{"compound": "marcasite-type RuTe2", "system": "(010) surface, Te termination above Ru", "method": "r²SCAN", "surface energy [J m-2]": 1.03}
{"compound": "La5Si3O13", "space_group": "P6_3/m", "method": "r²SCAN", "E_hull [meV per atom]": 49, "cohesive energy per atom [eV per atom]": 6.86, "density ρ [g/cm³]": 5.47}